First-principles data

Y4AlSe2 (P21/m), neutral V(Al) defect, 28-atom cell / r²SCAN / density of states within about 0.4 eV of the Fermi level: 0.700 states/eV per atom
Li3LaNb4O12 (Im-3) / BEEF-vdW / density of states within about 0.4 eV of the Fermi level: 0.207 states/eV per atom
Pd6AgBi (P4/mmm) / r2SCAN+SOC / density of states within about 0.4 eV of the Fermi level: 0.734 states/eV per atom
Mg3TiRh4 (P4/mmm) / HSE12s / density of states within about 0.4 eV of the Fermi level: 0.311 states/eV per atom